Interstitial Cl in RaSi5PN9 (space group Cm) was studied in the study of a defect (r²SCAN, against HSE06's band edges), where its ΔHf of the defect at EF = E_VBM + Eg/2 in its most favorable growth limit equals 5.92 eV and its E_f(Cl_i) at EF = E_VBM + Eg/2 with μ_Cl at its elemental value equals 2.78 eV.
Interstitial copper in monoclinic BiTa3O9 (space group P21/m) was studied in the study of a defect (r²SCAN, against HSE06's band edges), where its ΔHf of the defect at EF = E_VBM + Eg/2 in its most favorable growth limit equals 0.27 eV and its E_f(Cu_i) at EF = E_VBM + Eg/2 with μ_Cu at its elemental value equals 0.27 eV.
Within the study of a defect (r²SCAN, against HSE06's band edges), interstitial hydrogen in rhombohedral CuTaO3 (space group R-3c) is found to have a ΔHf of the defect at EF = E_VBM + Eg/2 in its most favorable growth limit of 0.94 eV.
Substitutional carbon on the nitrogen site in monoclinic HfZrN2IBr (space group P21/m) was studied in the study of a defect (r²SCAN+rVV10, against HSE06's band edges), where its ΔHf of the defect at EF = E_VBM + Eg/2 in its most favorable growth limit equals 1.87 eV.